First-principles data

With r2SCAN, we obtain for an O atom (bonded to 2 Ga; to 1 In and 2 Ga without the defect; 1.56 Å from the defect) at interstitial H (charge -1; as a hydroxyl; nearest metals Ga at 2.4 Å, Ga at 2.5 Å, Ga at 2.7 Å, In at 2.8 Å and Ga at 2.9 Å) in glassy InGaZnO$_{4}$ (remark: not checked against measurements; a learned potential made the glass; it may ionize in a larger cell; metals trap two of the electrons, and in HSE06 such forms are almost never as stable as charge +1; without the cell's charged background, about 0.2 eV higher per unit of positive charge; with the core hole its sign may differ) an initial-state O 1s core-level shift (CLS) from the mean O binding energy in the defect-free film of 0.17 eV and an initial-state O 1s core-level shift (CLS) from the same atom's binding energy in the pristine structure of -0.27 eV.